| Formula | Space group | System | experiment | Theory | Remark | Result |
|---|---|---|---|---|---|---|
| VSb2S6 | R3 | - | - | r2SCAN+D3(BJ) | - | volume 22.5 Å³ per atom |
| In3AlSb4 | C2/m | C2/m order with 46% unlike pairs | - | PET-MAD-S 1.6 (machine-learned potential) | - | energy relative to the C2/m order with 42% unlike pairs 8.943 meV/atom |
| PuPb | Cmmm | - | - | MACE-MPA-0 (machine-learned potential) | - | bulk modulus 61 GPa |
| NaIn3As2S2 | P-4m2 | - | - | TPSSh | - | calculated smallest direct gap 1.136 eV |
| Co2Ag3Al3 | P4/mmm | at 2.5 GPa | - | LDA | - | net magnetic moment 0.06 μB per atom |
| RhNiSi3Ge | Pm | - | - | LDA | doubtful: the average over energy may be far from the value at the Fermi level itself, and can even change the other way | density of states within about 0.4 eV of the Fermi level 0.263 states/eV per atom |
| alpha-antimony telluride | - | +1.2% shear strain between [11-20] and [1-100] | - | optPBE-vdW | - | energy relative to the unstrained cell 0.380 meV/atom; shear stress 0.295 GPa |
| BaYMn4P4 | P4/mmm | - | - | rMS-RPBEl | - | calculated band gap 0.00 eV |
| Ni6SiGe | P4/mmm | - | - | PBEsol | - | calculated band gap 0.00 eV |
| MgCd3SeTe3 | R3m | - | - | B1WC | - | calculated band gap 1.67 eV |
| VSnS3Se | Ima2 | -2% biaxial strain in the (001) plane | - | HSE06 | - | net magnetic moment 0.16 μB per atom |
| TaGe2 | Pnma | +1.5% uniaxial strain along [100] | unstrained TaGe2 (CrSi2 type, P6222): density = 11.392 g/cm³ (X-ray density) | r2SCAN | - | lattice constant a 6.581 Å; lattice constant b 3.467 Å; lattice constant c 8.922 Å; density 10.64 g/cm³; mean distance to the nearest neighbour 2.637 Å; shortest distance from Ta to its first shell of neighbours 2.656 Å |